Simulation summary

compound & case & method & remark & result \\
\hline
reaction (MeCp)* + O* → cyclo[C(CH2)CHCHCHCH]* + OH* on Ru(0001) & - & rev-vdW-DF2 & not checked against measurements & reaction energy (each species adsorbed separately) 0.14 eV \\
Ta(N(CH3)2)3* → Ta(N(CH3)2)2* + N(CH3)2* on the Al-terminated Al3Ta(110) surface & - & RPBE//rev-vdW-DF2 & this method puts whole depositions too far uphill & reaction energy (each species adsorbed separately) -0.28 eV \\
reaction Rh(cod)(Cp)* + O* → Rh(cyclo[CCHCHCHCH])(cod)* + OH* on Rh(111) & cod: 1,5-cyclooctadiene & rev-vdW-DF2 & this method puts whole depositions too far uphill & reaction energy (each species adsorbed separately) -1.65 eV \\
bare (110) face of tungsten & reaction AlCl3 → AlCl2* + Cl* at a full inhibitor layer of (dimethylamino)trimethylsilane (bound by SiMe3(NMe2) → SiC5H14N* + ½ H2; 2.0 per nm²), 1.48 nm² cell & rev-vdW-DF2//r2SCAN+rVV10 & not checked against measurements; other bonds change too; the inhibitors move aside, over an unknown barrier & reaction energy (from the separated reactants to the adsorbed products) -2.11 eV \\
organosilicate glass (SiCOH) with CH2 as a quarter of its bridges (modelled as Si32C16O48H32) & reaction Si-C + HF → Si-F + H-C of one molecule with one Si-C bond, at one 1.86 Å bond picked as typical, with the attacked Si bonded to 2 O and 2 C, and the leaving C to 2 H and 2 Si at angles of 108°, 110° and 118° to the bond & r2SCAN on r2SCAN+rVV10 geometries & the same calculation in r2SCAN+rVV10 missed its lab check on reaction energies; the glass is a bond-switching model & reaction energy (from the free gas and the empty glass, negative if favourable) -0.74 eV \\
splitting of surface-bound PF into adsorbed fluorine and phosphorus atoms on Si-terminated CoSi2(111) & - & rev-vdW-DF2 & not checked against measurements & reaction energy (each species adsorbed separately) -0.67 eV \\
reaction Ni(EtCp)* + H* → Ni* + EtCpH* on Ni(111) & EtCpH: 1-ethylcyclopentadiene & rev-vdW-DF2 & this method puts whole depositions too far uphill & reaction energy (each species adsorbed separately) 0.90 eV \\
methylated amorphous SiO2 (a model of SiOCH), with 2.8 Si-CH3 and 1.4 OH per nm² & reaction O-H* + GeH4 → O-GeH3* + H2, 1.45 nm² cell & HSE06-D3(BJ)//r2SCAN+rVV10 & not checked against measurements; one patch of a glass that a learned potential made; the slab may have a lower form & reaction energy (from the separated reactants to the adsorbed products) -0.36 eV; reaction energy (from the separated reactants to the separated products) -0.28 eV; desorption energy of the gaseous product 0.08 eV \\
the reaction WOCl4* → WOCl3* + Cl* on Si-terminated tetragonal WSi2(112) & - & r2SCAN+rVV10//rev-vdW-DF2 & this method puts whole depositions too far uphill; the surface itself rearranges & reaction energy (each species adsorbed separately) -1.39 eV \\
elementary step Al(CH2CHCH2)Cl2* → Al(CH2CHCH2)Cl* + Cl* at the Al/Co-terminated (110) surface of CoAl & - & optB88-vdW//rev-vdW-DF2 & this method puts whole depositions too far uphill & reaction energy (each species adsorbed separately) -0.10 eV \\
elementary step Nb(CH2)(CH3)* + * → Nb(CH3)* + CH2* on Si-terminated NbSi2(10-12) & - & rev-vdW-DF2 & this method puts whole depositions too far uphill & reaction energy (each species adsorbed separately) -0.10 eV \\
CH2NC* dissociation to CHNC* + H* at the (111) surface of iridium & - & r2SCAN+rVV10//rev-vdW-DF2 & not checked against measurements & reaction energy (each species adsorbed separately) 0.06 eV \\
*CH3CN + *O → *CH2CN + *OH on Co(0001) & - & r2SCAN+rVV10//rev-vdW-DF2 & not checked against measurements & reaction energy (each species adsorbed separately) 0.56 eV \\
a-Ta2O5 & reaction Ta-O + HF → Ta-F + H-O of one molecule with one Ta-O bond, at one 1.9 Å bond picked as typical, with the attacked Ta bonded to 6 O, and the leaving O to 3 Ta at angles of 125° and 140° to the bond & r2SCAN+rVV10 & this method missed its lab check on reaction energies; a learned potential made the glass; the search is unsure in glasses with a metal; the molecule splits at another bond first; the attacked bond doesn't fully break & reaction energy (from the free gas and the empty glass, negative if favourable) 0.39 eV \\
amorphous Al2O3 surface bearing 7.2 OH groups per nm² & reaction OH* + FC6H4NH2 → C6H5FN* + H2O, 1.11 nm² cell & optB88-vdW//r2SCAN+rVV10 & not checked against measurements; one patch of a glass that a learned potential made; the slab has a lower form & reaction energy (from the separated reactants to the adsorbed products) -0.44 eV; reaction energy (from the separated reactants to the separated products) 0.06 eV; reaction energy (from the separated reactants to the separated products, with the surface annealed) -0.13 eV; desorption energy of the gaseous product 0.49 eV \\
elementary step AlCl3* → AlCl2* + Cl* at the Al/Rh-terminated (110) surface of RhAl & - & optB88-vdW//rev-vdW-DF2 & this method puts whole depositions too far uphill & reaction energy (each species adsorbed separately) -0.12 eV \\
reaction Ni(tmeda)Cl* + Al(CH3)3Cl* → Ni(tmeda)(CH3)Cl* + Al(CH3)2Cl* on Al/Ni-terminated NiAl(110) & tmeda: tetramethylethylenediamine & RPBE//rev-vdW-DF2 & this method puts whole depositions too far uphill; a bond is so stretched that an adsorbate may be little more than its pieces & reaction energy (each species adsorbed separately) 0.13 eV \\
Ti(C2H4)Br3* → TiBr3* + C2H4* on the Al-terminated γ-TiAl (110) surface & - & optB88-vdW//rev-vdW-DF2 & this method puts whole depositions too far uphill & reaction energy (each species adsorbed separately) 0.54 eV \\
amorphous Si52N56H16 (a model of Si-rich SiN:H at 13 at.% H concentration) & reaction Si-H + H2O → Si-OH + H2 of one molecule with one Si-H bond, at one 1.49 Å bond picked as typical, with the attacked Si bonded to 1 H, 1 N and 2 Si, and the leaving H to 1 Si & PBE0-D3(BJ) on r2SCAN+rVV10 geometries & the same calculation in r2SCAN+rVV10 missed its lab check on reaction energies; the glass is a bond-switching model & reaction energy (from the free gas and the empty glass, with the by-product removed to the gas, negative if favourable) -0.88 eV \\
the reaction SiCl3N(C(CH3)(NCH3))(CH3)* → SiCl2N(C(CH3)(NCH3))(CH3)* + Cl* on Si-terminated IrSi(011) (axes b < a < c) & - & optB88-vdW//rev-vdW-DF2 & not checked against measurements; a lower, chelated state may have been missed & reaction energy (each species adsorbed separately) -1.93 eV \\
elementary step RuCl2(CO)* + * → RuCl2* + CO* on Al-terminated RuAl(100) & - & RPBE//rev-vdW-DF2 & this method puts whole depositions too far uphill & reaction energy (each species adsorbed separately) 1.31 eV \\
the reaction NH2* + NH* → NH3* + N* on Mo/N-terminated β-Mo2N(001) & - & RPBE//rev-vdW-DF2 & not checked against measurements; the program warned about an electronic state & reaction energy (each species adsorbed separately) 0.06 eV \\
reaction Ti(CH3CH(CH3)O)4(NH3)* → Ti(CH3CH(CH3)O)4* + NH3* on N/Ti-terminated TiN(100) & - & RPBE//rev-vdW-DF2 & this method puts whole depositions too far uphill & reaction energy (each species adsorbed separately) -0.58 eV \\
the reaction C2H2* → CHC* + H* on Pt(111) & - & optB88-vdW//rev-vdW-DF2 & not checked against measurements & reaction energy (each species adsorbed separately) 0.78 eV \\
Al(CH3)2* → Al(CH3)* + CH3* on Mo(110) & - & rev-vdW-DF2 & this method puts whole depositions too far uphill & reaction energy (each species adsorbed separately) -0.70 eV \\
reaction Al(iPr-amd)Cl2* → AlCl2* + iPr-amd* on Al-terminated θ-CuAl2(001) & iPr-amd: N,N'-diisopropylacetamidinate & r2SCAN+rVV10//rev-vdW-DF2 & this method puts whole depositions too far uphill & reaction energy (each species adsorbed separately) 0.15 eV \\
the reaction Pt(CH3)(Cp)* → Pt(CH3)* + (Cp)* on Si-terminated PtSi(011) (axes b < a < c) & - & rev-vdW-DF2 & this method puts whole depositions too far uphill; the surface itself rearranges & reaction energy (each species adsorbed separately) -0.27 eV \\
CHCHCHCHCHC* → CHCHCH* + CHCHC* on Si-terminated tetragonal MoSi2(112) & - & optB88-vdW//rev-vdW-DF2 & not checked against measurements & reaction energy (each species adsorbed separately) 0.00 eV \\
the reaction SiCH3* + H* → CH4* + Si* on Si-terminated TiSi(210) (axes b < c < a) & - & RPBE//rev-vdW-DF2 & not checked against measurements & reaction energy (each species adsorbed separately) -0.38 eV \\
Cu2O(100) with a bridging OH density of 5.6 nm⁻², as a model of the native oxide on Cu & reaction O-H* + HfCl4 → O-HfCl3* + HCl at a full inhibitor layer of 3-hexyne (bound by hexyne + H* → C6H11*; 2.8 per nm²), less one molecule per cell,, 1.43 nm² cell & rev-vdW-DF2//r2SCAN+rVV10 & not checked against measurements; other bonds change too & reaction energy (from the separated reactants to the adsorbed products) -0.99 eV; reaction energy (from the separated reactants to the separated products) -0.86 eV \\
bare (111) face of copper & reaction SiH3(NiPr2) → C6H16NSi* + H* (by C-H scission; SiH3(NiPr2) = (diisopropylamino)silane) at a full inhibitor layer of butanethiol (bound by BuSH → C4H9S* + ½ H2; 6.1 per nm²), less one molecule per cell,, 1.48 nm² cell & rev-vdW-DF2//r2SCAN+rVV10 & not checked against measurements; other bonds change too & reaction energy (from the separated reactants to the adsorbed products) 1.50 eV \\
amorphous Si3N4 with 4.3 NH2 and 4.3 NH per nm² & reaction [CHO2]* + Ru(EtCp)2 → EtCp* + [CHO2]Ru(EtCp) (Ru(EtCp)2 = bis(ethylcyclopentadienyl)ruthenium) at a full inhibitor layer of HCOOH (bound by HCOOH + NH2* → CHO2* + NH3; 4.3 per nm²), 1.16 nm² cell & HSE06-D3(BJ)//r2SCAN+rVV10 & not checked against measurements; its edge-sharing tetrahedra may be unusually reactive; one patch of a glass that a learned potential made; the slab has a lower form & reaction energy (from the separated reactants to the adsorbed products) 2.33 eV; reaction energy (from the separated reactants to the separated products) 3.16 eV \\